First-principles data

Formula; Space group; Case; Theory; Remark; Result
CuAl7; P1; neutral Al vacancy (next to 10 Al and 2 Cu), 32-atom cell; DFT (r2SCAN); -; "mean radial displacement of the defect's first coordination shell (positive outward) -0.038 Å; largest displacement of a host atom 0.255 Å"
Sn₂Ge₃Se₄Te(010); No. 8; 4.1 Å film; hybrid DFT (HSE06); -; ionisation energy 5.19 eV
HfMoSi; No. 157; Nb incorporated on the Mo sublattice (Nb_Mo), 1 in 9; hybrid DFT (HSE06); -; energy of substitution -0.04 eV
SmBi₂O₄Cl; No. 123; Br incorporated on the Cl sublattice (Br_Cl), 1 in 4; hybrid DFT (HSE06); doubtful: it includes the strain energy of another functional's geometry; energy of substitution 0.29 eV
Nb₄Ru₅Zn(110); No. 123; 8.9 Å film; vdW-DF2; -; work function Φ 4.71 eV
ZrRh₆Ge₄; No. 187; Sn incorporated on the Ge sublattice (Sn_Ge) (6-fold site), 25% Sn; DFT-PBEsol; -; electronic DOS in a window of about ±0.4 eV centered on the Fermi energy 0.476 states/eV per atom
orthorhombic CuGeO3; Pmma; Sn substituting for Cu, 1 in 6; DFT (r2SCAN); "not the ground state; doubtful: it includes the strain energy of another functional's geometry"; energy of substitution 0.13 eV
BeCu₂Cl₄; No. 121; neutral Cl vacancy (V_Cl), 35-atom cell, from the pure elements; DFT-PBEsol; -; formation energy 3.84 eV